Simulation summary

Crystal  Symmetry  Case  Method  Theoretical band gap [eV]  experimental value
wurtzite AlSb  -  (10$\bar{1}$0) surface, 11.3 Å slab  PBE0@PBE  2.22  bulk AlSb (F-43m): band gap = 1.65 eV (indirect)
Sr$_4$BiSb  I4mm, no. 107  -  PBEsol  0.00  -